Calculations on TiNiAl2 in Fm-3m, No. 225 with DFT-r2SCAN (remark: doubtful) yield a K_0 of 131 GPa.
Calculations on cubic BaZrO3 in Pm-3m, No. 221 (started as R3m) with DFT-PBEsol yield a total energy with respect to the P63/mmc structure of -65.00 meV/atom.
With DFT-PBEsol, we obtain for CrNbO4 in I-4m2, No. 119 (+2% biaxial strain in the (001) plane) a density of electronic states g(E) within roughly 0.2 eV on either side of the Fermi level of 0.117 states/eV per atom, a spin polarization around the Fermi energy of 67.68 %, a maximum atom-resolved spin moment of 2.337 μ_B, a strain energy per atom of 10.42 meV/atom and an average of the two in-plane principal stresses (tension taken as positive) of 7.217 GPa.
With DFT-PBEsol, we obtain for CuNiSeTe in R3m, No. 160 (at 12 GPa) a cell volume per atom of 15.6 Å³/atom.